Computed values

1. In2AlGaPAs3 [Cm]: HSE calculated direct band gap 1.287 eV
2. orthorhombic Al₂NP [Pmc2₁, no. 26]: HSE calculated electronic band gap 1.45 eV
3. K3P [P63/mmc], +1.2% biaxial strain in the (0001) plane: vdW-DF-cx mean atomic volume 35.4 A^3/atom
4. rhombohedral bismuth aluminum fluoride BiAlF₆ [R3̄, no. 148]: optB88-vdW mean atomic volume 13.7 A^3/atom
5. HfO2 [P42/nmc], +1% uniaxial strain along [110]: GGA-PBEsol static relative permittivity 106.1 [lab value: unstrained HfO2 (phase not stated): static permittivity 25 (298 K)]
6. monoclinic gallium aluminum arsenide Ga₂Al₃As₅ [Cm, no. 8], at 1 GPa: GGA-PBEsol unit cell dimension a 13.23 angstrom, b-axis length 3.993 angstrom, length of lattice vector c 9.774 angstrom, density 4.397 g/cm3, average nearest-neighbor distance 2.442 angstrom, minimum first-shell distance around As 2.440 angstrom
7. tetragonal magnesium mercury zinc telluride MgHgZn₂Te₄ [I4̄2m, no. 121]: r²SCAN density 5.713 g/cm3, average nearest-neighbor distance 2.701 angstrom, unit cell dimension a 6.276 angstrom, length of lattice vector c 12.78 angstrom, mean Te–neighbor distance (4 nearest neighbors) 2.736 angstrom
8. orthorhombic intermetallic AgSn₅ [Cmmm, no. 65]: AM05 DOS within ~0.2 eV of EF 0.488 states/eV per atom